DFT results

When m-phase HfO₂ (P21/c) containing lutetium at 12.5% and niobium at 12.5% of all cations (cell and ions relaxed to zero stress, single Hf₂₄Lu₄Nb₄O₆₄ SQS cell) is calculated with r2SCAN meta-GGA, the mean static dielectric constant at fixed strain is 19.3, the smallest eigenvalue of the static εr tensor at zero strain change is 15.6, the intermediate principal static dielectric constant at constant strain is 20.0 and the highest principal component of the static clamped-strain permittivity is 22.2.
When tetragonal (P42/nmc) ZrO2 with Y on 6.25% of the cation sites and Nb on 6.25% of the cation sites (stress-free, one quasi-random Zr28Y2Nb2O64 cell) is calculated with r2SCAN meta-GGA (remark: the same calculation in r2SCAN+rVV10 missed its lab check), the mean static dielectric constant at fixed strain is 48.6, the smallest eigenvalue of the static εr tensor at zero strain change is 19.9, the intermediate principal static dielectric constant at constant strain is 60.0 and the highest principal component of the static clamped-strain permittivity is 66.0.
We ran DFT (PBEsol) on TiO₂:N (anatase, 2 N in place of O plus 1 vacant O site per 8 f.u.) (most stable ordering identified (C2/m), optimized at zero stress, undistorted anatase axes labeled so that a ≤ b, single-domain state at 0 K and fixed strain) (remark: the same calculation in r2SCAN+rVV10 missed its lab check) and found that its average static dielectric constant is 47.0, its static dielectric constant ε0 in the a direction is 35.1, its static permittivity in the b direction is 82.4 and its static permittivity parallel to the c axis is 23.5.
When the polar Pca2₁ phase of HfO₂ with 12.5 cat.% Y and compensating vacancies on 3.12% of O sites (film orientation (001), 0% biaxial strain, Hf₂₈Y₄O₆₂ simulation cell, one quasi-random structure) is calculated with r2SCAN+rVV10 (remark: not checked against measurements), the mean static dielectric constant at fixed strain is 21.7, the out-of-plane static dielectric constant at fixed strain is 24.2, the direction-averaged optical permittivity is 4.58, the static dielectric constant along the long a axis at fixed strain is 18.9, the ε22^S (static) is 21.9 and the static relative permittivity εr along the polar c-axis at constant strain is 24.2.